Calculated properties

Within DFT-LDA, Na2In2AsP in P-1 (remark: doubtful: it includes the strain energy of another functional's geometry) is found to have an energy of mixing from NaInP and NaInAs in the C2/m structure of 0.660 meV/atom.